HSE12s run on CuCoSr2P2 (space group P-6m2, no. 187) (remark: doubtful: the run may have ended in a false, metastable or unconverged electronic or spin state) finished: magnetic moment = 0.33 μB per atom
r²SCAN run on Sn3Nb2Zr3 (space group P6_3/mcm, no. 193) finished: lattice constant a = 8.376 Å, lattice constant c = 5.618 Å